the gas-phase dissociative ionization e⁻ + CoHF2 → CoF2⁺ + H + 2 e⁻ by ωB97M-V//ωB97X-D3(BJ) (remark: not checked against measurements) → minimum energy thermochemically required for the reaction at 0 K 12.45 eV
the gas-phase dissociative electron attachment e⁻ + NiO(OH) → NiO + OH⁻ by CCSD(T)//ωB97X-D3(BJ) (remark: not checked against measurements) → minimum energy thermochemically required for the reaction at 0 K 1.52 eV